TASK run on an O vacancy with added 2 H near the interface of amorphous Al2O3 on amorphous SiO2, 5.2 Å into the amorphous Al2O3 from interface 1 (remark: one site in one model; shallow levels aren't counted; the passivant doesn't stay bonded at the defect; includes a wider rearrangement of the stack) finished: thermodynamically stable charge state with EF at the valence band maximum of amorphous Al₂O₃ = 4 e, defect charge state with the Fermi level at the conduction band edge of amorphous Al₂O₃ = 0.00 e